{"compound": "CaLa2Zn", "space_group": "Immm", "method": "hybrid DFT (HSE06)", "DOS within ~0.2 eV of E_F [states/eV per atom]": 0.701, "Fermi velocity averaged over the Fermi surface [10⁵ m/s]": 4.185}
{"compound": "NbCuTe2", "space_group": "P2_1/m", "system": "(001) facet, 13.8 Å film", "method": "hybrid DFT (HSE06)", "DOS within ~0.2 eV of E_F [states/eV per atom]": 0.202}
{"compound": "Ca2Zn3Ge", "space_group": "Pmc2_1", "system": "(110) facet, 3.8 Å film", "method": "hybrid DFT (HSE06)", "DOS within ~0.2 eV of E_F [states/eV per atom]": 0.733}
{"compound": "CaAu2AgZn2", "space_group": "P-3m1", "system": "(11-20) surface, 8.9 Å film", "method": "DFT (r2SCAN)", "remark": "doubtful", "DOS within ~0.2 eV of E_F [states/eV per atom]": 0.408}
{"compound": "La2AuGe", "system": "(110) thin film, about 10 Å thick (on the ordered crystal's own axes), with Lu for the outermost La", "method": "DFT (r2SCAN)", "DOS within ~0.2 eV of E_F [states/eV per atom]": 0.761}
{"compound": "La3Si2C2", "space_group": "I4/mmm", "system": "(100) surface, 3.8 Å film", "method": "hybrid DFT (HSE06)", "DOS within ~0.2 eV of E_F [states/eV per atom]": 0.714}
{"compound": "NpCuPO", "space_group": "P4/nmm", "system": "(100) facet, 3.7 Å film", "method": "hybrid DFT (HSE06)", "DOS within ~0.2 eV of E_F [states/eV per atom]": 0.261, "spin polarization P close to the Fermi level [%]": 55.49, "max. atomic spin moment m_s [μB]": 2.862}
{"compound": "Ir2PdSn4", "space_group": "R-3m", "system": "(10-11) facet, 7.2 Å film", "method": "DFT-PBEsol", "DOS within ~0.2 eV of E_F [states/eV per atom]": 0.516}